First-principles data

Within DFT (r2SCAN), Li2P2Se6 (C2/m) is found to have a 3p orbital population per P atom (occupied states) of 3.0, a 4p orbital population per Se atom (occupied states) of 4.5 and a DOS-weighted average of E − E_VBM over occupied Se 4p states of -2.40 eV.

La8Zn2Ga (C2/m) was studied in DFT (r2SCAN), where its 5d orbital population per La atom (occupied states) equals 2.4, its barycentre of the filled part of the La 5d band referenced to the Fermi energy equals -1.16 eV, its 4f orbital population per La atom (occupied states) equals 0.1, its barycentre of the filled part of the La 4f band referenced to the Fermi energy equals -0.76 eV, its 3d orbital population per Zn atom (occupied states) equals 9.9 and its barycentre of the filled part of the Zn 3d band referenced to the Fermi energy equals -7.13 eV.

Cs2Li2GeS4 (P-1) was studied in r²SCAN+rVV10, where its 5p orbital population per Cs atom (occupied states) equals 6.0, its DOS-weighted average of E − E_VBM over occupied Cs 5p states equals -7.54 eV, its 4s orbital population per Ge atom (occupied states) equals 1.2, its DOS-weighted average of E − E_VBM over occupied Ge 4s states equals -9.40 eV, its 4p orbital population per Ge atom (occupied states) equals 2.2 and its 3p orbital population per S atom (occupied states) equals 5.0.

sodalite-type Li4Ga3Si3O12Cl was studied in DFT (r2SCAN), where its 4s orbital population per Ga atom (occupied states) equals 0.5, its DOS-weighted average of E − E_VBM over occupied Ga 4s states equals -5.65 eV, its 4p orbital population per Ga atom (occupied states) equals 0.8, its DOS-weighted average of E − E_VBM over occupied Ga 4p states equals -3.29 eV, its 3p orbital population per Si atom (occupied states) equals 0.9 and its DOS-weighted average of E − E_VBM over occupied Si 3p states equals -3.51 eV.

C15H19BBr2Fe (P-1) was studied in r²SCAN+rVV10, where its 3d orbital population per Fe atom (occupied states) equals 6.7, its DOS-weighted average of E − E_VBM over occupied Fe 3d states equals -0.57 eV, its 2p orbital population per B atom (occupied states) equals 2.1, its 2p orbital population per C atom (occupied states) equals 3.2, its 1s orbital population per H atom (occupied states) equals 0.7 and its DOS-weighted average of E − E_VBM over occupied H 1s states equals -5.93 eV.

MnFeSn4 (I4/mcm) was studied in DFT (r2SCAN), where its 5p orbital population per Sn atom (occupied states) equals 2.7 and its barycentre of the filled part of the Sn 5p band referenced to the Fermi energy equals -3.63 eV.

GeAsSe (Pnna) was studied in r²SCAN+rVV10, where its 4s orbital population per Ge atom (occupied states) equals 1.3, its DOS-weighted average of E − E_VBM over occupied Ge 4s states equals -8.87 eV, its 4p orbital population per Ge atom (occupied states) equals 2.4, its 4s orbital population per As atom (occupied states) equals 1.7, its DOS-weighted average of E − E_VBM over occupied As 4s states equals -9.92 eV and its 4p orbital population per As atom (occupied states) equals 3.3.

PbMnO(BO3) (Pnma) was studied in r²SCAN+U, where its 2p orbital population per B atom (occupied states) equals 1.0, its DOS-weighted average of E − E_VBM over occupied B 2p states equals -5.79 eV, its 2p orbital population per O atom (occupied states) equals 5.0 and its DOS-weighted average of E − E_VBM over occupied O 2p states equals -4.31 eV.

Cs3Ca2Br4Cl3 (Immm) was studied in r²SCAN+rVV10, where its 5p orbital population per Cs atom (occupied states) equals 6.0, its DOS-weighted average of E − E_VBM over occupied Cs 5p states equals -6.28 eV, its 4p orbital population per Br atom (occupied states) equals 5.8, its DOS-weighted average of E − E_VBM over occupied Br 4p states equals -0.71 eV, its 3p orbital population per Cl atom (occupied states) equals 5.8 and its DOS-weighted average of E − E_VBM over occupied Cl 3p states equals -1.38 eV.

Within DFT (r2SCAN), ordered HfIn0.5Al0.5 (P4/mmm) is found to have a 5d orbital population per Hf atom (occupied states) of 3.2, a barycentre of the filled part of the Hf 5d band referenced to the Fermi energy of -1.83 eV, a 5s orbital population per In atom (occupied states) of 1.0, a barycentre of the filled part of the In 5s band referenced to the Fermi energy of -6.30 eV, a 5p orbital population per In atom (occupied states) of 2.3 and a barycentre of the filled part of the In 5p band referenced to the Fermi energy of -3.13 eV.

ordered W0.5Mo0.5Te0.5SeS0.5 (P3m1) was studied in r²SCAN+rVV10, where its 5d orbital population per W atom (occupied states) equals 5.1, its barycentre of the filled part of the W 5d band referenced to the Fermi energy equals -2.95 eV, its 4d orbital population per Mo atom (occupied states) equals 5.1, its barycentre of the filled part of the Mo 4d band referenced to the Fermi energy equals -3.64 eV, its 5s orbital population per Te atom (occupied states) equals 1.8 and its barycentre of the filled part of the Te 5s band referenced to the Fermi energy equals -11.46 eV.

Within DFT (r2SCAN), Cu2MnTiS4 (I-42m) is found to have a 3d orbital population per Cu atom (occupied states) of 9.7, a DOS-weighted average of E − E_VBM over occupied Cu 3d states of -1.77 eV, a 3d orbital population per Mn atom (occupied states) of 5.3, a DOS-weighted average of E − E_VBM over occupied Mn 3d states of -2.96 eV, a 3d orbital population per Ti atom (occupied states) of 2.6 and a DOS-weighted average of E − E_VBM over occupied Ti 3d states of -2.68 eV.

Within DFT (r2SCAN), Sc3Rh3Ge2As (P-62m) is found to have a 4p orbital population per Ge atom (occupied states) of 3.2, a barycentre of the filled part of the Ge 4p band referenced to the Fermi energy of -3.04 eV, a 4s orbital population per As atom (occupied states) of 1.5, a barycentre of the filled part of the As 4s band referenced to the Fermi energy of -12.54 eV, a 4p orbital population per As atom (occupied states) of 3.6 and a barycentre of the filled part of the As 4p band referenced to the Fermi energy of -4.81 eV.

Within DFT (r2SCAN), Hf2Al3Ge3 (P-4m2) is found to have a 4p orbital population per Ge atom (occupied states) of 2.7 and a barycentre of the filled part of the Ge 4p band referenced to the Fermi energy of -4.12 eV.

Rb2Cd3Sn2S8 (P-1) was studied in r²SCAN+rVV10, where its 5p orbital population per Sn atom (occupied states) equals 2.0, its 3p orbital population per S atom (occupied states) equals 4.9 and its DOS-weighted average of E − E_VBM over occupied S 3p states equals -1.66 eV.

Within DFT (r2SCAN), Ca8Zn4Ge5Si3O28 (P1) is found to have a 3d orbital population per Zn atom (occupied states) of 9.9, a DOS-weighted average of E − E_VBM over occupied Zn 3d states of -3.96 eV, a 4s orbital population per Ge atom (occupied states) of 0.5, a DOS-weighted average of E − E_VBM over occupied Ge 4s states of -6.93 eV, a 4p orbital population per Ge atom (occupied states) of 1.0 and a DOS-weighted average of E − E_VBM over occupied Ge 4p states of -3.92 eV.

Within DFT (r2SCAN), YScRh2 (P4/mmm) is found to have a 4d orbital population per Y atom (occupied states) of 2.1, a barycentre of the filled part of the Y 4d band referenced to the Fermi energy of -2.64 eV, a 3d orbital population per Sc atom (occupied states) of 1.7, a barycentre of the filled part of the Sc 3d band referenced to the Fermi energy of -2.63 eV, a 4d orbital population per Rh atom (occupied states) of 8.4 and a barycentre of the filled part of the Rh 4d band referenced to the Fermi energy of -2.69 eV.

Within DFT (r2SCAN), Na2RuOsO6 (P2_1/c) is found to have a 4d orbital population per Ru atom (occupied states) of 5.7, a DOS-weighted average of E − E_VBM over occupied Ru 4d states of -4.68 eV, a 5d orbital population per Os atom (occupied states) of 5.2, a DOS-weighted average of E − E_VBM over occupied Os 5d states of -5.32 eV, a 2p orbital population per O atom (occupied states) of 4.9 and a DOS-weighted average of E − E_VBM over occupied O 2p states of -4.31 eV.

Within DFT (r2SCAN), ordered Ta0.5Nb1.5Ga (Cmmm) is found to have a 5d orbital population per Ta atom (occupied states) of 4.0, a barycentre of the filled part of the Ta 5d band referenced to the Fermi energy of -2.00 eV, a 4d orbital population per Nb atom (occupied states) of 4.3, a barycentre of the filled part of the Nb 4d band referenced to the Fermi energy of -2.16 eV, a 4s orbital population per Ga atom (occupied states) of 1.0 and a barycentre of the filled part of the Ga 4s band referenced to the Fermi energy of -7.24 eV.

Within DFT (r2SCAN), La2IrSn2 (C2/m) is found to have a 5s orbital population per Sn atom (occupied states) of 1.4, a barycentre of the filled part of the Sn 5s band referenced to the Fermi energy of -7.42 eV, a 5p orbital population per Sn atom (occupied states) of 2.8 and a barycentre of the filled part of the Sn 5p band referenced to the Fermi energy of -2.31 eV.

Within DFT (r2SCAN), TaGa3 (Imm2) is found to have a 5d orbital population per Ta atom (occupied states) of 4.2, a barycentre of the filled part of the Ta 5d band referenced to the Fermi energy of -2.69 eV, a 4s orbital population per Ga atom (occupied states) of 1.1, a barycentre of the filled part of the Ga 4s band referenced to the Fermi energy of -6.67 eV, a 4p orbital population per Ga atom (occupied states) of 2.0 and a barycentre of the filled part of the Ga 4p band referenced to the Fermi energy of -4.66 eV.

Within DFT (r2SCAN), HfZr2Pd4Sb4 (I-42m) is found to have a 5s orbital population per Sb atom (occupied states) of 1.6, a DOS-weighted average of E − E_VBM over occupied Sb 5s states of -9.65 eV, a 5p orbital population per Sb atom (occupied states) of 3.7 and a DOS-weighted average of E − E_VBM over occupied Sb 5p states of -2.92 eV.

SrSbF5 (Pbcm) was studied in DFT (r2SCAN), where its 5s orbital population per Sb atom (occupied states) equals 1.6, its DOS-weighted average of E − E_VBM over occupied Sb 5s states equals -4.99 eV, its 5p orbital population per Sb atom (occupied states) equals 1.2, its DOS-weighted average of E − E_VBM over occupied Sb 5p states equals -3.66 eV, its 2p orbital population per F atom (occupied states) equals 5.7 and its DOS-weighted average of E − E_VBM over occupied F 2p states equals -3.24 eV.

Within DFT (r2SCAN), AmMoO4Br (P-1) is found to have a 2p orbital population per O atom (occupied states) of 4.7, a DOS-weighted average of E − E_VBM over occupied O 2p states of -3.97 eV, a 4p orbital population per Br atom (occupied states) of 5.4 and a DOS-weighted average of E − E_VBM over occupied Br 4p states of -1.67 eV.

NaSnS2 (R-3m) was studied in DFT (r2SCAN), where its 5s orbital population per Sn atom (occupied states) equals 1.6, its barycentre of the filled part of the Sn 5s band referenced to the Fermi energy equals -6.53 eV, its 5p orbital population per Sn atom (occupied states) equals 1.8, its 3p orbital population per S atom (occupied states) equals 4.8 and its barycentre of the filled part of the S 3p band referenced to the Fermi energy equals -3.44 eV.

Hf5Ge3P (P6_3/mcm) was studied in DFT (r2SCAN), where its 5d orbital population per Hf atom (occupied states) equals 3.2, its barycentre of the filled part of the Hf 5d band referenced to the Fermi energy equals -2.57 eV, its 4s orbital population per Ge atom (occupied states) equals 1.3, its barycentre of the filled part of the Ge 4s band referenced to the Fermi energy equals -9.19 eV, its 4p orbital population per Ge atom (occupied states) equals 3.0 and its barycentre of the filled part of the Ge 4p band referenced to the Fermi energy equals -3.16 eV.

Within DFT (r2SCAN), K3Pa2NpN6 (C2/m) is found to have a 3p orbital population per K atom (occupied states) of 6.0, a DOS-weighted average of E − E_VBM over occupied K 3p states of -14.78 eV, a 6d orbital population per Pa atom (occupied states) of 1.9, a DOS-weighted average of E − E_VBM over occupied Pa 6d states of -3.06 eV, a 5f orbital population per Pa atom (occupied states) of 1.6 and a DOS-weighted average of E − E_VBM over occupied Pa 5f states of -1.88 eV.

Nb2Ni3Al (P6_3/mmc) was studied in DFT (r2SCAN), where its 4d orbital population per Nb atom (occupied states) equals 4.3, its barycentre of the filled part of the Nb 4d band referenced to the Fermi energy equals -2.28 eV, its 3d orbital population per Ni atom (occupied states) equals 8.8, its barycentre of the filled part of the Ni 3d band referenced to the Fermi energy equals -2.37 eV, its 3p orbital population per Al atom (occupied states) equals 2.5 and its barycentre of the filled part of the Al 3p band referenced to the Fermi energy equals -3.41 eV.

Within r²SCAN+rVV10, C16H14FeN6S4 (P-1) is found to have a 1s orbital population per H atom (occupied states) of 0.6, a DOS-weighted average of E − E_VBM over occupied H 1s states of -7.70 eV, a 3p orbital population per S atom (occupied states) of 4.3 and a DOS-weighted average of E − E_VBM over occupied S 3p states of -3.70 eV.

Within DFT (r2SCAN), ZrIrGa4 (Cmcm) is found to have a 4d orbital population per Zr atom (occupied states) of 3.0, a barycentre of the filled part of the Zr 4d band referenced to the Fermi energy of -2.51 eV, a 5d orbital population per Ir atom (occupied states) of 8.1, a barycentre of the filled part of the Ir 5d band referenced to the Fermi energy of -3.35 eV, a 4s orbital population per Ga atom (occupied states) of 1.0 and a barycentre of the filled part of the Ga 4s band referenced to the Fermi energy of -6.97 eV.

Hf6Ga2B (P-62m) was studied in DFT (r2SCAN), where its 2p orbital population per B atom (occupied states) equals 2.7 and its barycentre of the filled part of the B 2p band referenced to the Fermi energy equals -2.35 eV.

Within r²SCAN+rVV10, Au4SnBi2Sb (I4/mmm) is found to have a 5d orbital population per Au atom (occupied states) of 9.6, a barycentre of the filled part of the Au 5d band referenced to the Fermi energy of -4.80 eV, a 5s orbital population per Sn atom (occupied states) of 1.8, a barycentre of the filled part of the Sn 5s band referenced to the Fermi energy of -7.03 eV, a 5p orbital population per Sn atom (occupied states) of 2.5 and a barycentre of the filled part of the Sn 5p band referenced to the Fermi energy of -3.45 eV.